DFT results

| Crystal | Symmetry | Theory | Result |
|---|---|---|---|
| Na2PbUCl8 | P2/m | r2SCAN+U shifted to the HSE06 gap | refractive index at 589 nm (at 39° from a) 1.72; refractive index at 589 nm (along b) 1.79; refractive index at 589 nm (at 41° from c) 1.80 |
| Ni₂Mn₃Ti(PO₄)₆ | P1 | r2SCAN+U shifted to the HSE06 gap | refractive index at 589 nm (at 8° from b) 2.00; refractive index at 589 nm (at 8° from a) 2.03; refractive index at 589 nm (perpendicular to the ab plane) 2.25 |